Calculated properties

Langmuir–Hinshelwood step RuCl₂(CO)₃* + BH₂* → RuCl(CO)₃* + BH₂Cl* on Ru(0001) by RPBE//rev-vdW-DF2 (remark: only an estimate, as no saddle converged) -> transition-state energy relative to the separately adsorbed reactants 0.59 eV